Simulation summary

reaction RhCp(CO)2* → RhCp(CO)* + CO* on Rh(111) precovered with 1.3 (Cp) per nm², simulation cell of 1.57 nm² in the surface plane by rev-vdW-DF2 -> r(Rh···C) of the scissile bond in the transition structure 2.58 Å, magnitude of the TS imaginary frequency with the slab atoms held fixed 122 cm⁻¹, q_ads(TS), net Bader charge -0.24 e, zero-point vibrational energy correction to the forward reaction barrier -0.01 eV
reaction Rh(C2H4)2(Cp)* → Rh(C2H4)2* + (Cp)* on Si-terminated MnP-type RhSi(011) (axes b < a < c) by rev-vdW-DF2 (remark: DFT didn't follow the whole path; the saddle is mainly another motion than the bond's breaking) -> r(Rh···C) of the scissile bond in the transition structure 2.14 Å, magnitude of the TS imaginary frequency with the slab atoms held fixed 23 cm⁻¹, q_ads(TS), net Bader charge 0.00 e, zero-point vibrational energy correction to the forward reaction barrier -0.07 eV